| formula | system | theory | remark | thermochemical threshold Eth(0 K) [eV] |
|---|---|---|---|---|
| gas-phase electron-impact dissociative ionization AcOH + e⁻ → OH⁺ + CH₃CO + 2e⁻ | parent molecule: acetic acid | r²SCAN-D4//ωB97X-D3(BJ) | - | 17.52 |
| reaction GeF₄(OH₂)(g) + e⁻ → GeF₃(OH₂)⁻(g, weakly bound fragment complex) + F(g) | - | PBE0-D3(BJ)//ωB97X-D3(BJ) | not checked against measurements | 1.16 |
| gas-phase ion-pair formation e⁻ + Au(CNMe) → Au⁺ + CNMe⁻ (as loosely held pieces) + e⁻ | CNMe: methyl isocyanide | r²SCAN-D4//ωB97X-D3(BJ) | not checked against measurements | 11.05 |
| gas-phase dissociative electron attachment e⁻ + SiF2(SMe) → SiF2 + SMe⁻ | - | r²SCAN-D4//ωB97X-D3(BJ) | not checked against measurements | 0.21 |
| gas-phase dissociative ionization e⁻ + GeMe(OMe)2 → Ge(OMe)2⁺ (rearranged) + CH3 + 2 e⁻ | - | ωB97M-V//ωB97X-D3(BJ) | not checked against measurements | 9.80 |
| I⁻ formation from gaseous AlBrI₂ by electron-induced ion-pair dissociation, leaving AlBrI⁺ | - | r²SCAN-D4//ωB97X-D3(BJ) | not checked against measurements | 7.75 |
| the gas-phase dissociative electron attachment e⁻ + InMe2F → InMe2 + F⁻ | - | ωB97M-V//ωB97X-D3(BJ) | not checked against measurements | 1.89 |
| gas-phase ion-pair formation e⁻ + Cu(acac)(NCMe) → Cu(acac)⁻ + MeCN⁺ + e⁻ | NCMe: acetonitrile, acac: acetylacetonato | B2GP-PLYP-D3(BJ)//ωB97X-D3(BJ) | not checked against measurements | 13.05 |
| the gas-phase dissociative electron attachment e⁻ + Fe(C2H4)(CO)4 → Fe(C2H4)(CO)3⁻ + CO | - | ωB97M-V//ωB97X-D3(BJ) | not checked against measurements; the double hybrid and the other functionals disagree | -0.51 |
| CoF₃⁻ + F dissociation channel of electron attachment to an isolated CoF₄ molecule | - | CCSD(T)//ωB97X-D3(BJ) | not checked against measurements; a large triples correction | -2.05 |
| the gas-phase dissociative ionization e⁻ + WF6 → WF5 + F⁺ + 2 e⁻ | - | PBE0-D3(BJ)//ωB97X-D3(BJ) | not checked against measurements | 22.38 |
| MoCl₄⁻ + F dissociation channel of electron attachment to an isolated MoFCl₄ molecule | - | r²SCAN-D4//ωB97X-D3(BJ) | not checked against measurements | 1.08 |
| Cl⁻ formation from gaseous SbClBr by electron-induced ion-pair dissociation, leaving SbBr⁺ | - | B2GP-PLYP-D3(BJ)//ωB97X-D3(BJ) | not checked against measurements | 7.81 |
| e + PH₂(OH) → H + PH(OH)+ + 2e (dissociative ionization, gas phase) | - | CCSD(T)//ωB97X-D3(BJ) | not checked against measurements | 11.54 |
| the gas-phase dissociative electron attachment e⁻ + CH2ClBr → CH2Cl⁻ + Br | - | r²SCAN-D4//ωB97X-D3(BJ) | not checked against measurements | 2.13 |
| gas-phase dissociative ionization e⁻ + SnMe2(OH)2 → SnMe(OH)2⁺ + CH3 + 2 e⁻ | - | B2GP-PLYP-D3(BJ)//ωB97X-D3(BJ) | not checked against measurements | 10.03 |
| gas-phase dissociative ionization e⁻ + MoEtCl3 → MoCl3⁺ + C2H5 + 2 e⁻ | - | r²SCAN-D4//ωB97X-D3(BJ) | not checked against measurements | 10.97 |
| gas-phase dissociative electron attachment e⁻ + YMe2(OH) → YMe(OH) + CH3⁻ | - | PBE0-D3(BJ)//ωB97X-D3(BJ) | not checked against measurements | 2.71 |
| the gas-phase dissociative electron attachment e⁻ + Al(vinyl) → Al + C2H3⁻ | - | CCSD(T)//ωB97X-D3(BJ) | not checked against measurements | 2.75 |
| gas-phase ion-pair formation e⁻ + S(OH)(OEt) → S(OEt)⁺ + OH⁻ + e⁻ | - | B2GP-PLYP-D3(BJ)//ωB97X-D3(BJ) | not checked against measurements | 9.84 |
| the gas-phase dissociative ionization e⁻ + Mo(SiMe3)F5 → Mo(SiMe3)F4 + F⁺ + 2 e⁻ | - | ωB97M-V//ωB97X-D3(BJ) | not checked against measurements; the neutral has a lower form | 21.06 |
| the gas-phase dissociative electron attachment e⁻ + GaCl(OiPr) → Ga(OiPr) + Cl⁻ | - | CCSD(T)//ωB97X-D3(BJ) | not checked against measurements | -1.43 |
| process GaH₂Br(g) + e⁻ → GaHBr(g) + H⁺(g) + 2e⁻ | - | CCSD(T)//ωB97X-D3(BJ) | not checked against measurements | 16.93 |
| process GaBr₃(CO)(g) + e⁻ → GaBr₂(CO)(g) + Br⁺(g) + 2e⁻ | - | ωB97M-V//ωB97X-D3(BJ) | not checked against measurements | 15.22 |
| the gas-phase ion-pair formation e⁻ + AlBr3(CO) → AlBr3⁻ + CO⁺ + e⁻ | - | CCSD(T)//ωB97X-D3(BJ) | not checked against measurements | 12.92 |
| reaction Mo(CO)(g) + e⁻ → Mo⁺(g) + CO(g) + 2e⁻ | - | CCSD(T)//ωB97X-D3(BJ) | not checked against measurements | 7.39 |
| the gas-phase dissociative ionization e⁻ + GeH3(iBu) → GeH2(iBu) + H⁺ + 2 e⁻ | - | PBE0-D3(BJ)//ωB97X-D3(BJ) | not checked against measurements | 17.07 |
| e + ReO₂F₃ → O + ReOF₃+ + 2e (dissociative ionization, gas phase) | - | r²SCAN-D4//ωB97X-D3(BJ) | not checked against measurements | 15.61 |
| gas-phase dissociative ionization e⁻ + GaCl2(OPh) → GaCl(OPh)⁺ (rearranged) + Cl + 2 e⁻ | - | r²SCAN-D4//ωB97X-D3(BJ) | not checked against measurements | 11.52 |
| gas-phase dissociative ionization e⁻ + CH2NHMe → CH3NHCH⁺ + H + 2 e⁻ | parent molecule: methylaminomethyl radical | PBE0-D3(BJ)//ωB97X-D3(BJ) | not checked against measurements | 10.81 |
| OH⁻ + TaCl₄ fragmentation channel in DEA to gaseous TaCl₄(OH) | - | PBE0-D3(BJ)//ωB97X-D3(BJ) | not checked against measurements | 2.69 |
| NH₂⁻ + Bi(NH₂)₂ fragmentation channel in DEA to gaseous Bi(NH₂)₃ | - | PBE0-D3(BJ)//ωB97X-D3(BJ) | not checked against measurements | 1.89 |